Simulation summary

Zr2CuAs4 in P-4m2 was studied in OFR2, where its theoretical band gap equals 0.00 eV.
orthorhombic W2VC2N in No. 38 was studied in vdW-DF-cx, where its density of states within about 0.2 eV of the Fermi energy equals 0.146 states/eV per atom.
CdPbP2 in I-42d was studied in DFT-PBEsol (remark: without LO-TO splitting), where its highest Γ-point phonon frequency equals 306 cm^-1.
monoclinic Zn2CdMgTeSe3 in No. 8 was studied in DFT (r2SCAN), where its ε(0) equals 9.3.
Within PET-MAD-S 1.6 (machine-learned potential), trigonal francium lithium sulfide FrLi3S2 in No. 164 (remark: without LO-TO splitting) is found to have a highest Γ-point phonon frequency of 623 cm^-1.
monoclinic CaBa2SiO in No. 12 was studied in DFT-PBEsol, where its modulus of rigidity (Hill average) equals 25.86 GPa, its Hill-averaged Young's modulus equals 64.90 GPa, its highest Γ-point phonon frequency of the simulation cell equals 326.4 cm^-1, its ΔE_mix vs. Imma Ca3SiO and Imma Ba3SiO equals 61.56 meV atom⁻¹, its ν_H equals 0.255 and its longitudinal acoustic velocity (polycrystalline average) equals 4.192 km/s.
Within mBEEF, Ti8CO in Fm-3m is found to have a theoretical band gap of 0.00 eV.
Within r2SCAN50, Sr2CaF6 in Immm is found to have a theoretical band gap of 12.81 eV.
Within hybrid DFT (HSE06), tetragonal nickel silicide Ni2Si in No. 129 (remark: doubtful: it includes the strain energy of another functional's geometry) is found to have a formation energy per atom of -0.52 eV atom⁻¹. In the lab, Ni2Si (δ, orthorhombic, Pnma) shows a formation enthalpy of -33.6 kcal/mol.
PdNi3Ge2 in P4mm was studied in PET-OMat-S (machine-learned potential), where its elastic stiffness constant C44 equals 20.32 GPa, its ν_H equals 0.407, its longitudinal acoustic velocity (polycrystalline average) equals 4.785 km/s, its speed of sound (shear waves, polycrystal) equals 1.898 km/s and its elastic Debye temperature θ_D equals 271.0 K.
orthorhombic V-Fe-Rh-Pt compound VFeRhPt in No. 47 (+0.5% uniaxial deformation along [001]) was studied in optB88-vdW (remark: doubtful), where its density of states within about 0.2 eV of the Fermi energy equals 0.563 states/eV per atom, its average electron speed at the Fermi level equals 3.593 10⁵ m/s, its spin polarisation near the Fermi level equals -69.00 % and its maximum site-projected spin moment equals 2.693 μB.
Within DFT (r2SCAN), hexagonal Au-Zn compound AuZn5 in No. 189 (-1.5% biaxial strain parallel to (0001)) (remark: without LO-TO splitting) is found to have a highest Γ-point phonon frequency of 201 cm^-1.